Simulation summary

compound	space group	case	theory	mean Fermi velocity [×10⁵ m/s]
Pd₅TlAs	P4/mmm	r2SCAN structure	r²SCAN	6.98